With rev-vdW-DF2, we obtain for SiF* on O-precovered Mo(110), 10.7 O nm⁻² (slab area 1.12 × 10⁻¹⁴ cm² per cell) (remark: the layer has a lower arrangement that the search missed) a closest Si(ads)–Mo(surf) contact of 2.47 Å and a d_F–Si of the adsorbed species of 1.60 Å.